Computed values

| Formula | System | Theory | Remark | Base-10 logarithm of the per-bond Eyring rate in s⁻¹ at 80 °C and an etchant concentration of 1 mol L⁻¹ |
|---|---|---|---|---|
| the aqueous oxidation of the Si-Ge bond of Si(OH)3-Ge(GeH3)3 (a cluster model of SiGe) by H2O2 | 3 further explicit waters, etchant at 1 mol/L, multistep oxidation | ωB97M-V/C-PCM//B3LYP-D4 | this method missed its lab check; the change with temperature is unreliable; ωB97M-V's barriers for Ge and SiGe are far above those from measured etch rates | -1.6 |